When the (100) surface of La2Sc2Sb2P (I4/mmm) (9.6 Å film) is calculated with r2SCAN meta-GGA, the specific surface energy is 0.80 J m-2.
We ran HSE06 hybrid DFT on a neutral Se vacancy defect (next to 3 Al) in a sheet of InAlSe3 (indium aluminum selenide) (45-site supercell) (remark: doubtful) and found that its ionization energy is 6.81 eV.
We ran GW (G0W0@r²SCAN) on CaMgGe (calcium magnesium germanide) (Pnma) and found that its computed min. direct gap is 0.460 eV.
When the (001) facet of NaCl-type neptunium monosulfide (film thickness 8.1 Å) is calculated with PBEsol+SOC, the electron work function is 2.81 eV.